DFT results

crystal; symmetry; theory; result
LaRh3Ge2; Imma; r²SCAN; "lanthanum electric field gradient (V_zz) 14.5 ×10²¹ V/m²; η of the EFG at La 0.24; magnitude of the La quadrupole coupling constant 72.0 MHz; highest La NQR frequency 15.3 MHz; germanium electric field gradient (V_zz) -7.90 ×10²¹ V/m²; η of the EFG at Ge 0.89"
Mg5Cu6Zn; Immm, No. 71; r²SCAN; "zinc electric field gradient (V_zz) 0.38 ×10²¹ V/m²; η of the EFG at Zn 0.39; magnitude of the Zn quadrupole coupling constant 1.11 MHz; highest Zn NQR frequency 0.323 MHz"
Na2Pb2InBr7; Imm2, No. 44; r2SCAN+rVV10; "sodium electric field gradient (V_zz) -0.059 ×10²¹ V/m²; η of the EFG at Na 0.56; magnitude of the Na quadrupole coupling constant 0.148 MHz; highest Na NQR frequency 0.078 MHz; lead electric field gradient (V_zz) -4.67 ×10²¹ V/m²; η of the EFG at Pb 0.92"
CsSrCuBr4; P2_1/m, No. 11; r2SCAN+rVV10; "cesium electric field gradient (V_zz) -4.71 ×10²¹ V/m²; η of the EFG at Cs 0.45; magnitude of the Cs quadrupole coupling constant 0.391 MHz; highest Cs NQR frequency 0.082 MHz; strontium electric field gradient (V_zz) -4.25 ×10²¹ V/m²; η of the EFG at Sr 0.84"
Ca2MnIr3Si4; P-4m2, No. 115; r²SCAN; "calcium electric field gradient (V_zz) 1.17 ×10²¹ V/m²; η of the EFG at Ca 0.01; magnitude of the Ca quadrupole coupling constant 1.15 MHz; highest Ca NQR frequency 0.247 MHz; manganese electric field gradient (V_zz) 2.35 ×10²¹ V/m²; η of the EFG at Mn 0.00"
Hg2TeS; P-4m2; r2SCAN+rVV10; "tellurium electric field gradient (V_zz) 10.2 ×10²¹ V/m²; η of the EFG at Te 0.00; sulfur electric field gradient (V_zz) -3.58 ×10²¹ V/m²; η of the EFG at S 0.00; magnitude of the S quadrupole coupling constant 6.01 MHz; highest S NQR frequency 3.00 MHz"
LiClO4; Pnma; r²SCAN; "lithium electric field gradient (V_zz) 0.098 ×10²¹ V/m²; η of the EFG at Li 0.66; magnitude of the Li quadrupole coupling constant 0.095 MHz; highest Li NQR frequency 0.051 MHz; chlorine electric field gradient (V_zz) -0.84 ×10²¹ V/m²; η of the EFG at Cl 0.45"
MgNi9Sb2; P4/mmm, No. 123; r²SCAN; "magnesium electric field gradient (V_zz) 0.24 ×10²¹ V/m²; η of the EFG at Mg 0.00; magnitude of the Mg quadrupole coupling constant 1.17 MHz; highest Mg NQR frequency 0.350 MHz; antimony electric field gradient (V_zz) 2.13 ×10²¹ V/m²; η of the EFG at Sb 0.00"
La5Pd2Pt5; C2/m; r²SCAN; "palladium electric field gradient (V_zz) 11.0 ×10²¹ V/m²; η of the EFG at Pd 0.38; magnitude of the Pd quadrupole coupling constant 176 MHz; highest Pd NQR frequency 51.4 MHz"
SrRh6Sn3Sb; P-6m2, No. 187; r²SCAN; "strontium electric field gradient (V_zz) -2.67 ×10²¹ V/m²; η of the EFG at Sr 0.00; magnitude of the Sr quadrupole coupling constant 19.7 MHz; highest Sr NQR frequency 3.28 MHz; tin electric field gradient (V_zz) 12.6 ×10²¹ V/m²; η of the EFG at Sn 0.59"
ZrCrAs; P-62m, No. 189; r²SCAN; "zirconium electric field gradient (V_zz) -4.28 ×10²¹ V/m²; η of the EFG at Zr 0.15; magnitude of the Zr quadrupole coupling constant 18.2 MHz; highest Zr NQR frequency 5.44 MHz; chromium electric field gradient (V_zz) 1.07 ×10²¹ V/m²; η of the EFG at Cr 0.22"
TaCo6Ga5; Cmmm; r²SCAN; "tantalum electric field gradient (V_zz) 3.10 ×10²¹ V/m²; η of the EFG at Ta 0.37; magnitude of the Ta quadrupole coupling constant 238 MHz; highest Ta NQR frequency 50.2 MHz"
Na3Y3NpS8; R-3m, No. 166; r²SCAN; "sodium electric field gradient (V_zz) -0.137 ×10²¹ V/m²; η of the EFG at Na 0.05; magnitude of the Na quadrupole coupling constant 0.344 MHz; highest Na NQR frequency 0.172 MHz; yttrium electric field gradient (V_zz) 2.10 ×10²¹ V/m²; η of the EFG at Y 0.41"
YSe2Cl2; C2/m, No. 12; r2SCAN+rVV10; "yttrium electric field gradient (V_zz) 3.09 ×10²¹ V/m²; η of the EFG at Y 0.65; chlorine electric field gradient (V_zz) 3.75 ×10²¹ V/m²; η of the EFG at Cl 0.99; magnitude of the Cl quadrupole coupling constant 7.41 MHz; highest Cl NQR frequency 4.27 MHz"
YMg2Cu2; I4/mmm; r²SCAN; "copper electric field gradient (V_zz) -2.55 ×10²¹ V/m²; η of the EFG at Cu 0.00; magnitude of the Cu quadrupole coupling constant 13.6 MHz; highest Cu NQR frequency 6.79 MHz"
NiAuIn2; P-3m1, No. 164; r²SCAN; "nickel electric field gradient (V_zz) -3.28 ×10²¹ V/m²; η of the EFG at Ni 0.00; magnitude of the Ni quadrupole coupling constant 12.8 MHz; highest Ni NQR frequency 6.42 MHz; indium electric field gradient (V_zz) 11.6 ×10²¹ V/m²; η of the EFG at In 0.00"
Co3Ni2Ir2; C2/m; r²SCAN; "nickel electric field gradient (V_zz) -1.26 ×10²¹ V/m²; η of the EFG at Ni 0.26; magnitude of the Ni quadrupole coupling constant 4.92 MHz; highest Ni NQR frequency 2.49 MHz"
CrCo2Zn; P4/mmm; r²SCAN; "chromium electric field gradient (V_zz) -1.99 ×10²¹ V/m²; η of the EFG at Cr 0.18; magnitude of the Cr quadrupole coupling constant 7.23 MHz; highest Cr NQR frequency 3.64 MHz; cobalt electric field gradient (V_zz) 2.41 ×10²¹ V/m²; η of the EFG at Co 0.05"
La2Mg6Sn3; P-62m; r²SCAN; "lanthanum electric field gradient (V_zz) -4.49 ×10²¹ V/m²; η of the EFG at La 0.00; magnitude of the La quadrupole coupling constant 22.3 MHz; highest La NQR frequency 4.79 MHz; tin electric field gradient (V_zz) 3.39 ×10²¹ V/m²; η of the EFG at Sn 0.83"
In2CrF6; P-1, No. 2; r2SCAN+U; "indium electric field gradient (V_zz) -18.4 ×10²¹ V/m²; η of the EFG at In 0.08; magnitude of the In quadrupole coupling constant 344 MHz; highest In NQR frequency 57.3 MHz; chromium electric field gradient (V_zz) -5.64 ×10²¹ V/m²; η of the EFG at Cr 0.08"
Ba5In2Sb6; Pbam, No. 55; r2SCAN+rVV10; "indium electric field gradient (V_zz) 9.58 ×10²¹ V/m²; η of the EFG at In 0.09; magnitude of the In quadrupole coupling constant 179 MHz; highest In NQR frequency 29.8 MHz"
ScAuAl; Pnma; r²SCAN; "scandium electric field gradient (V_zz) 1.08 ×10²¹ V/m²; η of the EFG at Sc 0.95; magnitude of the Sc quadrupole coupling constant 5.75 MHz; highest Sc NQR frequency 1.11 MHz; aluminum electric field gradient (V_zz) 2.13 ×10²¹ V/m²; η of the EFG at Al 0.09"
CrRh2S4; P4122; r²SCAN; "chromium electric field gradient (V_zz) -0.70 ×10²¹ V/m²; η of the EFG at Cr 0.38; magnitude of the Cr quadrupole coupling constant 2.54 MHz; highest Cr NQR frequency 1.30 MHz"
YAg2Al5; Immm, No. 71; r²SCAN; "yttrium electric field gradient (V_zz) 5.85 ×10²¹ V/m²; η of the EFG at Y 0.38; silver electric field gradient (V_zz) 1.48 ×10²¹ V/m²; η of the EFG at Ag 0.07"
MnRhGeO6; P4_2nm, No. 102; r2SCAN+U; "germanium electric field gradient (V_zz) -2.24 ×10²¹ V/m²; η of the EFG at Ge 0.91; magnitude of the Ge quadrupole coupling constant 10.6 MHz; highest Ge NQR frequency 1.65 MHz"
(H3O)SbBr6·2H2O; P2_1/c, No. 14; r2SCAN+rVV10; "antimony electric field gradient (V_zz) 1.20 ×10²¹ V/m²; η of the EFG at Sb 0.91; magnitude of the Sb quadrupole coupling constant 15.8 MHz; highest Sb NQR frequency 4.24 MHz"
Rb3ZnBr6; Cmc2_1, No. 36; r2SCAN+rVV10; "zinc electric field gradient (V_zz) 0.74 ×10²¹ V/m²; η of the EFG at Zn 0.13; magnitude of the Zn quadrupole coupling constant 2.18 MHz; highest Zn NQR frequency 0.653 MHz"
Tl2USnSe4; P2/m, No. 10; r2SCAN+rVV10; "tin electric field gradient (V_zz) 1.59 ×10²¹ V/m²; η of the EFG at Sn 0.27"
C10H16CdN2O4S4; P-1; r2SCAN+rVV10; "nitrogen electric field gradient (V_zz) -2.90 ×10²¹ V/m²; η of the EFG at N 0.34; magnitude of the N quadrupole coupling constant 1.43 MHz; highest N NQR frequency 1.19 MHz; cadmium electric field gradient (V_zz) -10.3 ×10²¹ V/m²; η of the EFG at Cd 0.52"
Ti2NiPdCu2In2; P-4m2; r²SCAN; "titanium electric field gradient (V_zz) 0.26 ×10²¹ V/m²; η of the EFG at Ti 0.87; magnitude of the Ti quadrupole coupling constant 1.57 MHz; highest Ti NQR frequency 0.308 MHz; nickel electric field gradient (V_zz) 0.13 ×10²¹ V/m²; η of the EFG at Ni 0.00"
Y3MnAu5; R-3; r²SCAN; "yttrium electric field gradient (V_zz) -1.43 ×10²¹ V/m²; η of the EFG at Y 0.79; manganese electric field gradient (V_zz) -1.34 ×10²¹ V/m²; η of the EFG at Mn 0.00; magnitude of the Mn quadrupole coupling constant 10.7 MHz; highest Mn NQR frequency 3.21 MHz"
Y8In; I4/mmm, No. 139; r²SCAN; "indium electric field gradient (V_zz) 6.24 ×10²¹ V/m²; η of the EFG at In 0.00; magnitude of the In quadrupole coupling constant 117 MHz; highest In NQR frequency 19.4 MHz"